Simulation summary

CaAu5Pb2 (Immm); MACE-MPA-0 (machine-learned potential); volume: 24.2 Å³ per atom
WAl8 (I4/mmm, no. 139), +2% (001) biaxial strain; PET-OMat-S (machine-learned potential); volume: 16.4 Å³ per atom
CuPtCo2O4 (P2/m, no. 10); SevenNet-l3i5 (machine-learned potential); volume: 10.8 Å³ per atom
PtCuGaAl (F-43m, no. 216); DFT-HSE06; volume: 14.0 Å³ per atom